DFT results

With BEEF-vdW, we obtain for the (10-10) face of Au7 Cu2 in P-62m (13.3 Å film) a DOS near E_F (about ±0.2 eV) of 0.268 states/eV per atom. Calculations on As1 Sn2 Te1 in R3m with HSE06 yield a DOS near E_F (about ±0.2 eV) of 0.466 states/eV per atom and a ⟨v_F⟩ of 6.329 10⁵ m/s. With PBEsol, we obtain for the (101) surface of CaHf4Zn5 in P4/mmm (13.0 Å film) a DOS near E_F (about ±0.2 eV) of 0.818 states/eV per atom. With PBEsol, we obtain for the (0001) face of In3 Mg4 in P6_3/m (13.2 Å film) (remark: doubtful) a DOS near E_F (about ±0.2 eV) of 0.343 states/eV per atom. Calculations on the (100) face of Mg2 P1 Ru2 in P4/mbm (9.0 Å film) with r²SCAN+SOC yield a DOS near E_F (about ±0.2 eV) of 0.384 states/eV per atom. Calculations on the (11-20) face of Al4 Pt1 Ru1 in R-3m (8.3 Å film) with AM05 yield a DOS near E_F (about ±0.2 eV) of 0.401 states/eV per atom. With optB86b-vdW, we obtain for the (001) face of Cr2 V3 in I4/mmm (7.3 Å film) a DOS near E_F (about ±0.2 eV) of 1.154 states/eV per atom. Calculations on D022 TaNi3 in I4/mmm with r2SCAN yield a DOS near E_F (about ±0.2 eV) of 0.364 states/eV per atom and a ⟨v_F⟩ of 4.521 10⁵ m/s. Calculations on Bi1 Fr1 Zn1 in P-6m2 with PBEsol yield a DOS near E_F (about ±0.2 eV) of 0.070 states/eV per atom, a G_H of 12.99 GPa, an isotropic Young's modulus in the Voigt–Reuss–Hill (VRH) scheme of 32.67 GPa, an elastic stiffness coefficient c11 of 53.82 GPa, an elastic stiffness coefficient c12 of 23.30 GPa and an elastic stiffness coefficient c13 of 6.67 GPa. With vdW-DF-C09, we obtain for the (100) face of Fe1 Pt1 Rh2 in I-4m2 (3.8 Å film) a DOS near E_F (about ±0.2 eV) of 1.606 states/eV per atom, a spin polarization P close to the Fermi level of 0.01 % and a maximum atom-resolved spin moment of 3.215 μ_B. With PBEsol, we obtain for a (100)-oriented film of Co2 Mo1 Pt1 (about 7 Å thick, with Ni for the outermost Co) a DOS near E_F (about ±0.2 eV) of 1.132 states/eV per atom, a spin polarization P close to the Fermi level of -10.99 % and a maximum atom-resolved spin moment of 0.872 μ_B. With HSE06, we obtain for the (101) surface of Ir8Pt in I4/mmm (13.9 Å film) a DOS near E_F (about ±0.2 eV) of 0.804 states/eV per atom. Calculations on the (10-10) surface of ZrAgAl in P-62m (17.6 Å film) with HSE06 yield a DOS near E_F (about ±0.2 eV) of 0.530 states/eV per atom. With mTASK, we obtain for the (11-20) surface of ZnInF6 in R-3 (5.3 Å film) a DOS near E_F (about ±0.2 eV) of 1.003 states/eV per atom. With HSE06, we obtain for the (11-20) face of Pt1 Sb1 Sr1 in P-6m2 (9.0 Å film) a DOS near E_F (about ±0.2 eV) of 0.549 states/eV per atom. With r2SCAN, we obtain for the (100) face of Ta1 Ti1 W4 in Cmmm (4.5 Å film) a DOS near E_F (about ±0.2 eV) of 1.504 states/eV per atom. Calculations on the (11-20) surface of NbCuSe2 in P63mc (8.8 Å film) with PBEsol yield a DOS near E_F (about ±0.2 eV) of 0.394 states/eV per atom. Calculations on the (11-20) face of Ge1 Mn1 Pt1 in P-6m2 (8.5 Å film) with HSE06 yield a DOS near E_F (about ±0.2 eV) of 0.313 states/eV per atom, a spin polarization P close to the Fermi level of -36.53 % and a maximum atom-resolved spin moment of 4.307 μ_B. Calculations on the (10-10) face of Al3 Cu1 Y2 in P6_3/mmc (14.3 Å film) with r²SCAN+D3(BJ)-ATM yield a DOS near E_F (about ±0.2 eV) of 0.642 states/eV per atom. Calculations on the (001) face of Pt1 V11 in Immm (18.7 Å film) with PBEsol yield a DOS near E_F (about ±0.2 eV) of 1.163 states/eV per atom. Calculations on Ba2 Ir1 O4 in I4/mmm with LDA yield a DOS near E_F (about ±0.2 eV) of 0.547 states/eV per atom. Calculations on Ba1 Cu1 Zn2 in R-3m with r2SCAN yield a DOS near E_F (about ±0.2 eV) of 0.599 states/eV per atom and a ⟨v_F⟩ of 5.371 10⁵ m/s. Calculations on the (100) surface of BaCuAlSi2 in I-4m2 (6.5 Å film) with r²SCAN+rVV10 (remark: doubtful: the average over energy may be far from the value at the Fermi level itself, and can even change the other way) yield a DOS near E_F (about ±0.2 eV) of 0.398 states/eV per atom. With r2SCAN, we obtain for a (110)-oriented film of Ca1 Cu1 Ga1 La1 (about 10 Å thick, with Sr for the outermost Ca) a DOS near E_F (about ±0.2 eV) of 0.549 states/eV per atom. With r2SCAN, we obtain for a (100)-oriented film of As2 Pd1 Zr1 (about 8 Å thick (on the ordered crystal's own axes)) a DOS near E_F (about ±0.2 eV) of 0.564 states/eV per atom. With r²SCAN+SOC, we obtain for the (11-20) face of Au2 Ge2 Mg1 Sr1 in P-3m1 (4.4 Å film) a DOS near E_F (about ±0.2 eV) of 0.286 states/eV per atom. Calculations on Cl6 Fr2 Ta1 in Fm-3m with HSE06 yield a DOS near E_F (about ±0.2 eV) of 1.229 states/eV per atom. Calculations on La3Au4Sn2 in C2/m with r²SCAN+SOC yield a DOS near E_F (about ±0.2 eV) of 0.311 states/eV per atom. Calculations on the (010) face of In1 Sb1 Te4 in C2/m (8.6 Å film) with HSE06 yield a DOS near E_F (about ±0.2 eV) of 0.273 states/eV per atom. With LDA, we obtain for the (110) face of Sn1 Ta8 in I4/mmm (13.9 Å film) a DOS near E_F (about ±0.2 eV) of 1.141 states/eV per atom. With LDA, we obtain for the (100) surface of BaZrIr in P4/nmm (7.0 Å film) a DOS near E_F (about ±0.2 eV) of 1.531 states/eV per atom. With LDA, we obtain for the (100) face of Co3 Ru2 in C2/m (10.9 Å film) a DOS near E_F (about ±0.2 eV) of 1.755 states/eV per atom, a spin polarization P close to the Fermi level of -11.65 % and a maximum atom-resolved spin moment of 1.403 μ_B.